| crystal | case | theory | remark | Te p level centre in the conduction band, measured from the valence-band maximum [eV] | bottom of the Te p level in the conduction band (above the valence band edge) [eV] | top of the Te p level in the conduction band above the valence band edge [eV] | occupation of the Te p-like state in the conduction band [%] | share on Te of the Te p level in the conduction band [%] |
|---|---|---|---|---|---|---|---|---|
| diamond (Fd-3m) with Te on 3.12% of the C sites (5.5×10²¹ cm⁻³) | periodic array of neutral dopants, at the undoped r2SCAN lattice, site symmetry 3m, no spin-orbit coupling | TASK on r2SCAN geometries | not checked against measurements; another form is close in energy, and other methods may prefer it; its carriers are neither clearly free nor bound | 5.04 | 4.27 | 5.70 | 0.0 | 31 |